DFT results

Crystal & System & Functional & Remark & Result \\
\hline
monoclinic HfO$_{2}$(-111) hydroxylated to 2.3 bridged and 2.3 terminal OH groups/nm² & F atom (in FN; bonded to N) of reacted NF3 (split into FN (on O) and 2 × F (on Hf)), 0.76 nm⁻² coverage & r2SCAN on r2SCAN+rVV10 geometries & other products may be lower & net Bader charge of the fluorine atom in the ground state -0.34 e \\
amorphous Al2O3 with 7.2 F per nm² & surface F atom (bonded to Al; accepting an H bond from S; 0.3 Å above the adsorbate-free surface's top heavy atom) beside intact adsorbed H2S, coverage 0.90 per nm² & r2SCAN on r2SCAN+rVV10 geometries & one small patch, and a learned potential made the glass; the surface is metastable, as it has a lower form; a bond of the surface opens & net Bader charge of the fluorine atom in the ground state -0.85 e; Bader charge on core-ionised F, counting the hole's positive charge -0.01 e \\